Calculated properties

1. ScZr4N (space group No. 2), neutral zirconium vacancy defect (14-fold site), 36-atom supercell, referenced to the pure elements: optPBE-vdW (remark: doubtful: it includes the strain energy of another functional's geometry) formation energy 3.28 eV
2. Sc3TiFe8 (space group No. 160), neutral scandium vacancy defect (next to 12 Fe, 1 Sc and 3 Ti), periodic cell with 36 atoms: PBEsol (remark: doubtful) density of states within about 0.4 eV of the Fermi level 0.888 states/eV per atom, spin polarisation near the Fermi level -1.12 %, net spin moment of the cell 29.98 μB, largest spin moment on one atom 1.712 μB
3. In4AlP3Sb2 (space group I-4m2), (100) surface, 6.4 Å film: PBEsol (remark: doubtful) work function 4.67 eV
4. (1 0 0)-oriented CaRh2Al2 surface (space group No. 127), 7.4 Å thick: BEEF-vdW surface energy 1.75 J/m2
5. TbCuSb2 (space group No. 129): PBEsol (remark: doubtful) density of states within about 0.2 eV of the Fermi level 1.891 states/eV per atom
6. Ta2VO6 (space group P-31m), (11-20) surface, 10.3 Å film: LDA+U magnetic moment 0.33 μB/atom
7. TaIr (space group No. 51), bismuth-on-iridium substitution (site 2 of 2), site fraction 1/12: OFR2 (remark: doubtful: it includes the strain energy of another functional's geometry) substitution energy 3.19 eV
8. V6RhPt (space group No. 200), iron-on-rhodium substitution, site fraction 1/4: MS0 (remark: doubtful: it includes the strain energy of another functional's geometry) substitution energy 0.94 eV
9. SrCeN2 (space group No. 166): r2SCAN+D3(BJ) calculated band gap 1.40 eV
10. YZr4Ru5 (space group No. 123): r2SCAN+rVV10 volume 17.6 Å³/atom
11. Mg5VO6 (space group C2/m): LDA+U electron effective mass 0.35 m_e
12. Sc3HfC2Sb2 (space group No. 156), zirconium-on-scandium substitution (site 2 of 3), site fraction 1/12: LDA density of states within about 0.4 eV of the Fermi level 0.457 states/eV per atom
13. TaRh2Ga (space group P4/mmm): PET-MAD-S 1.6 (machine-learned potential) shear modulus (Hill average) 91.91 GPa, Young's modulus (Hill average) 240.0 GPa, elastic constant C11 339.9 GPa, elastic constant C12 113.8 GPa, elastic constant C13 157.8 GPa, elastic constant C33 313.9 GPa
14. ordered ZrS1.75Se0.25 (space group No. 8), free-standing 2D crystal, 3 layers thick: PET-OMat-S+D3(BJ) (machine-learned potential) cleavage energy 0.44 J/m2
15. CaAu2Al (space group Pnma), In substituting for Al, 1 in 8: LDA (remark: doubtful: it includes the strain energy of another functional's geometry) substitution energy 0.68 eV
16. Ru2PtGa3, (010) film, about 13 Å thick ({110} on the underlying cubic axes): LDA calculated band gap 0.00 eV
17. Li3BaNb4O12 (space group No. 204), neutral oxygen vacancy defect, periodic cell with 40 atoms: HSE06 density of states within about 0.4 eV of the Fermi level 0.148 states/eV per atom
18. orthorhombic CaZrO3 (space group No. 62), tantalum-on-calcium substitution, 25% Ta-doped: HSE06 (remark: doubtful: the result may have an error that comes from the set-up or the analysis) mean distance from the doped site to its 8 nearest neighbours 2.349 Å
19. AgCu3Au4Sn4 (space group No. 12): PBEsol density of states within about 0.4 eV of the Fermi level 0.306 states/eV per atom
20. TiSbSe4 (space group No. 12), free-standing 2D crystal, layer count 1: r2SCAN+D3(BJ) density of states within about 0.2 eV of the Fermi level 0.372 states/eV per atom
21. Fr3YLu2S6 (space group No. 12): HISS (remark: doubtful) electron effective mass 0.41 m_e
22. stannite Cu2ZnSiTe4, titanium-on-zinc substitution, site fraction 1/5: r2SCAN0 (remark: doubtful) calculated widest gap near the Fermi level 1.997 eV, calculated gap between filled and empty levels 1.997 eV [observed: undoped Cu2ZnSiTe4 (tetragonal, I-42m): band gap 1.47 eV]
23. MoSn2O6 (space group No. 136): HSE06 magnetic moment 0.22 μB/atom
24. Mn4Co3Ni (space group Fmm2): MACE-MPA-0 (machine-learned potential) volume 10.9 Å³/atom